Calculated properties

Task: estimate the DFT (r2SCAN) result for a stack of amorphous HfO2 between TiN(111) electrodes with 5.2 more O per nm² (interface 2) (remark: one small model of the interface).
Answer: Ti–O bond density at the electrode/oxide interface 38.7 per nm² and average Ti-O bond length at the electrode/oxide interface, from electrode to oxide 2.19 Å